When hydroxylated monoclinic ZrO2(001) with 7.5 μ-OH per nm², after adsorbing 1.9 HCl/nm² (periodic surface cell, 1.07 nm² in area) is calculated with r2SCAN+rVV10 (remark: from a provisional projection), the mean ICOHP of the intact back bonds to O before the modification (surface Zr bonded to 1 Cl of the added atoms) is -4.60 eV and the mean ICOHP of the intact back bonds to O after the modification (surface Zr bonded to 1 Cl of the added atoms) is -4.13 eV.